Simulation summary

Fe3MoO6 (Cm) / r2SCAN+U / cell volume per atom: 12 Å³ per atom
Zr4CoPd4Sn4 (P-43m) / r2SCAN / magnetic moment: 0.0 μ_B/atom